First-principles data

CdHg₂S₃ (cadmium mercury sulfide) (space group #9) | MACE-MPA-0+D3(BJ) (machine-learned potential) | formation energy per atom -0.36 eV atom⁻¹
MoO₃ (molybdenum oxide) (space group #9) | LDA (remark: doubtful: it includes the strain energy of another functional's geometry) | formation energy per atom -2.28 eV atom⁻¹ [experiment: MoO3 (Pnma): formation enthalpy = -770 kJ/mol (298 K)]